Task: estimate the DFT-r2SCAN result for Hf3C2O (space group P-3m1).
Answer: magnetic moment per atom 0.00 μ_B/atom

Q: What does DFT-r2SCAN give for the CoMn(310) surface (space group Pm-3m)?
A: The work function Φ is 3.97 eV.

Task: estimate the DFT-r2SCAN result for IrW3B3 (space group Cmcm).
Answer: rigidity modulus 178 GPa and Young's modulus of elasticity 457 GPa

Task: estimate the r2SCAN+rVV10 result for W2PbBaO8 (space group I-4).
Answer: density 7.44 g/cm^3, energy relative to competing phases 6 meV atom⁻¹ and cohesive energy 6.24 eV per atom

Task: estimate the r2SCAN+rVV10 result for BiY2CaTe2 (space group Immm).
Answer: bulk modulus B0 55 GPa

Task: estimate the r2SCAN+rVV10 result for the ZnCu2S6(100) surface (space group Pnnm).
Answer: E_surf 0.63 J/m^2

Q: What does DFT-r2SCAN give for SrSb4Te6I2 (space group C222_1)?
A: The average volume per atom is 39.5 Å³ per atom.

Q: What does DFT-HSE06 give for KLa2Ga3Ge5As4O2 (space group P2/m)?
A: The computed Eg is 0.60 eV.

Q: What does r2SCAN+U give for the columbite-type nickel metavanadate(011) surface (space group Pbcn)?
A: The E_surf is 0.83 J/m^2.

Task: estimate the r2SCAN+rVV10 result for InScS2 (space group R-3m).
Answer: average volume per atom 22.3 Å³ per atom

Task: estimate the DFT-HSE06 result for ZnKAs (space group P-6m2).
Answer: computed lowest direct bandgap 1.25 eV

Q: What does DFT-r2SCAN give for Ca2O (space group Fm-3m)?
A: The average volume per atom is 17.9 Å³ per atom.